First-principles data

Compound & Space group & Method & Energy at which direct absorption first reaches 10 per micrometre [eV] \\
\hline
NaTl$_2$F$_3$ & Immm & r2SCAN+rVV10 shifted to the HSE06 gap & 3.29 \\